Simulation summary

CaCuGeSi2 (space group I4mm) by PET-OMat-S (machine-learned potential) → formation enthalpy -0.2 eV per atom
Y2Ni2Sn (space group Immm) by MACE-MPA-0 (machine-learned potential) → formation enthalpy -0.6 eV per atom
CsRbNa2Ti2O6 (space group Amm2) by r2SCAN+D3(BJ) (remark: doubtful: it includes the strain energy of another functional's geometry) → formation enthalpy -2.7 eV per atom
KNa2CuO2 (space group I4/mmm) by DFT-PBEsol → formation enthalpy -1.1 eV per atom
LiSeS7 (space group Cm) by HSE06+D3(BJ) → formation enthalpy -0.2 eV per atom
BaSrPdGa (space group R3m) by r2SCAN+rVV10 (remark: doubtful: it includes the strain energy of another functional's geometry) → formation enthalpy -0.5 eV per atom
Ru3Co2Al5 (space group P2/m) by DFT-PBEsol → formation enthalpy -0.6 eV per atom
Pt3Pd3GeSi2 (space group P-62m) by PET-OMAD-S (machine-learned potential) → formation enthalpy -0.7 eV per atom